Computed values

| Crystal | Symmetry | Case | Functional | Atomic volume [Å³ per atom] |
|---|---|---|---|---|
| monoclinic V10Ru | C2/m, #12 | +1% biaxial strain in the (001) plane | PET-OMat-S (machine-learned potential) | 13.5 |